Simulation summary

* a-InGaZnO4 cooled at a rate of 270 × 10¹² K/s, O atom (bonded to 1 In, 1 Ga and 2 Zn; 2.92 Å from the defect) at interstitial H (charge -1; as H on metal; nearest metals In at 1.8 Å, In at 2.8 Å, Zn at 3.1 Å, Ga at 3.1 Å and Zn at 3.3 Å): HSE06 on r2SCAN geometries (remark: such values missed their lab check; a learned potential made the glass; usually not the lowest form at this charge) ¹⁷O C_Q 3.86 MHz